DFT results

- a Si dangling bond (backed by three C) with added S near the interface of SiO2 on the polar faces of 4H-SiC, 0.8 Å into the 4H-SiC from interface 1, the Si face, (0001), of 4H-SiC against SiO2: HSE (remark: one site in one model; a lower structure may be missing; the passivant also bonds to other atoms; its rebonding leaves an atom further out short of a bond; its depth differs with its charge; this method missed its lab check) E(+1/0) − E_V in terms of the 4H-SiC valence band edge 0.87 eV